DFT results

At the HSE06 level, wurtzite GaAs [P63mc, No. 186] shows a calculated direct band gap of 1.44 eV. In experiments on GaAs (zincblende, F-43m), the band gap is 1.42 eV (298 K).
At the r2SCAN level, Sn2OIF [Ama2, No. 40] shows a calculated direct band gap of 2.06 eV.
According to HSE06+D3, InGaSe2 [R3m] has a calculated direct band gap of 1.25 eV, a density ρ of 5.50 g/cm³ and an energy above the convex hull of competing phases of 30 meV atom⁻¹.
According to HSE06, Zn2SiO4 phase II has a calculated direct band gap of 4.76 eV, a density ρ of 4.63 g/cm³ and an energy above the convex hull of competing phases of 26 meV atom⁻¹. Measurements on Zn2SiO4 (willemite, R-3) find a band gap of 5.4 eV and a density of 4 g/cm³ (specific gravity of mineral).
At the HSE06 level, ZnPt3O7 [R-3, No. 148] shows a calculated direct band gap of 3.26 eV, a density ρ of 9.49 g/cm³ and an energy above the convex hull of competing phases of 30 meV atom⁻¹.
At the HSE06+D3 level, BiScTe3 [Pnma] shows a calculated direct band gap of 1.21 eV, a density ρ of 6.89 g/cm³ and an energy above the convex hull of competing phases of 37 meV atom⁻¹.
At the HSE06 level, ordered inverse spinel Mg2SnO4 [P4122, No. 91] shows a calculated direct band gap of 4.86 eV.
According to HSE06, BAsSe3 [C2/m, No. 12] has a calculated direct band gap of 1.15 eV.
At the r2SCAN+U level, Cu2Pd3O5 [Cccm, No. 66] shows a calculated direct band gap of 0.92 eV.
According to r2SCAN, Ba2TiO4 [Pnma, No. 62] has a calculated direct band gap of 3.73 eV.
At the r2SCANh level, PbBiTe4 [R-3m, No. 166] shows a calculated direct band gap of 0.87 eV, a density ρ of 7.22 g/cm³ and an energy above the convex hull of competing phases of 44 meV atom⁻¹.
According to r2SCANh, SrGaAsO [P63mc, No. 186] has a calculated direct band gap of 2.30 eV and a density ρ of 4.99 g/cm³.